First-principles data

PBEsol predicts that ZrHf2Y [P-6m2] (P = 0.5 GPa) has a ΔV/V of -0.574 %.